First-principles data

- CsBe4As3 (space group P4/mmm), +3% uniaxial strain along [001]: PBEsol+D3 (remark: doubtful: the gap is so narrow that the bands may be inverted) hole mass (harmonic mean over directions) 0.243 m_e
- Hg3HfSe2Br6 (space group P21/c), +1.12% shear strain between [100] and [010]: AM05 hole mass (harmonic mean over directions) 2.199 m_e
- AlPSiS (space group P3m1): rSCAN hole mass (harmonic mean over directions) 0.625 m_e
- NaCaScF6 (space group P3): MVS (remark: doubtful) hole mass (harmonic mean over directions) 5.108 m_e